DFT results

Formula & Space group & Method & Energy relative to competing phases [meV atom⁻¹] & Density of states at the Fermi level [per eV per atom] \\
\hline
trigonal Hg₄Zr₄C₃ & P3̄m1 & r²SCAN & 13 & 0.33 \\
tetragonal PtTa & P4/mmm & r²SCAN & -16 & 0.50 \\